Computed values

Calculations on tetragonal GaAl4N2P3 [No. 119] (+1.6% biaxial strain in the (001) plane, other dimensions held) with SG4 yield a frequency of the lowest Γ-point optical mode (negative values denote imaginary frequencies) of 90.23 1/cm.